Calculations on Cr2Se2Br (Pnma, #62) with r2SCAN yield a volume of 21.7 Å³/atom. Calculations on NaLuO2 (R-3m, #166) with HSE06 yield a calculated minimum direct band gap of 5.49 eV and a theoretical density of 7.22 g/cm^3. Calculations on La3Fe2Ti2O12 (R3, #146) with the learned potential PET-OMATPES, at its own relaxed structure and not DFT's yield a volume after relaxation with a machine learning potential of 12.42 Å³/atom, an E_f (MLIP energies, MLIP-relaxed geometries) of -2.980 eV/atom and an energy relative to competing phases from a machine-learning potential at its own optimized geometries of 39 meV/atom. With HSE06, on the structure from r2SCAN0, of the electrons alone, at long wavelengths, we obtain for BeH2B2O5 (P1, #1) a n_HSE06 of 1.667 and a HSE06-calculated refractive-index anisotropy Δn of 0.048.